Computed values

Hf$_2$InTe$_4$ (P2/m) by MACE-MPA-0 (machine-learned potential) → isotropic shear modulus μ (Hill approximation) 16.80 GPa, VRH-averaged elastic modulus E 40.81 GPa, polycrystalline Poisson's ratio ν (Hill average) 0.215, polycrystalline P-wave velocity 2.597 km s⁻¹, transverse elastic wave velocity in the polycrystal 1.566 km s⁻¹, Debye temperature derived from elastic moduli 159.1 K
CoNiCu (P3m1) by EAM (force field) → isotropic shear modulus μ (Hill approximation) 70.31 GPa, VRH-averaged elastic modulus E 183.2 GPa, energy relative to the P4/nmm phase 5.21 meV/atom, polycrystalline Poisson's ratio ν (Hill average) 0.302, polycrystalline P-wave velocity 5.280 km s⁻¹, transverse elastic wave velocity in the polycrystal 2.810 km s⁻¹
BaSr$_2$Zn$_3$O$_6$ (C2) by rigid-ion Morse (force field) → isotropic shear modulus μ (Hill approximation) 27.32 GPa, VRH-averaged elastic modulus E 73.52 GPa, polycrystalline Poisson's ratio ν (Hill average) 0.345, polycrystalline P-wave velocity 4.685 km s⁻¹, transverse elastic wave velocity in the polycrystal 2.277 km s⁻¹, Debye temperature derived from elastic moduli 303.1 K
Hf3NbZn8 (P3m1) by PET-OMat-S (machine-learned potential) → isotropic shear modulus μ (Hill approximation) 62.05 GPa, VRH-averaged elastic modulus E 157.6 GPa, second-order elastic constant C$_{11}$ 202.3 GPa, second-order elastic constant C$_{12}$ 67.51 GPa, second-order elastic constant C$_{13}$ 76.66 GPa, second-order elastic constant C$_{33}$ 182.8 GPa